Computed values

Q: What does rVV10 give for V₂TiSe₆ [C2/m, no. 12]?
A: The density of states within about 0.2 eV of the Fermi energy is 0.401 states/eV per atom, the near-EF spin polarization is 33.94 %, the polycrystalline shear modulus in the Voigt-Reuss-Hill approximation is 16.63 GPa, the Young's modulus (Voigt–Reuss–Hill average) is 43.20 GPa, the highest spin moment of any atom is 1.053 μ_B and the ν_VRH is 0.299.

Q: What does PBEsol give for a (101) slab of Ag₂ScY₃ [P4/mmm, no. 123] (film 13.6 angstroms in thickness)?
A: The density of states within about 0.2 eV of the Fermi energy is 1.272 states/eV per atom.

Q: What does PBEsol give for a (100) slab of SnZr₃N [Cmcm, no. 63] (film 3.4 angstroms in thickness)?
A: The density of states within about 0.2 eV of the Fermi energy is 0.963 states/eV per atom.

Task: estimate the r²SCAN+SOC result for SnIrHf [F4̄3m, no. 216].
Answer: density of states within about 0.2 eV of the Fermi energy 1.168 states/eV per atom and ⟨vF⟩ 2.655 10⁵ m/s

Task: estimate the PBEsol result for Fe2Pt2Pd5 [C2/m].
Answer: density of states within about 0.2 eV of the Fermi energy 0.894 states/eV per atom, near-EF spin polarization -18.43 % and highest spin moment of any atom 3.199 μ_B

Task: estimate the MS0 result for a thin (100)-oriented layer of InSrN (thickness ≈ 10 Å, indices referred to the ordered cell, Li substituted for the outermost In).
Answer: density of states within about 0.2 eV of the Fermi energy 0.648 states/eV per atom

Q: What does r2SCAN give for Ru₂Zr₃Si₄ [C2/m, no. 12]?
A: The density of states within about 0.2 eV of the Fermi energy is 0.446 states/eV per atom.

Q: What does r²SCAN+SOC give for the (110) surface of Ba2SrCa [F-43m] (16.6 Å film) (remark: doubtful)?
A: The density of states within about 0.2 eV of the Fermi energy is 1.465 states/eV per atom.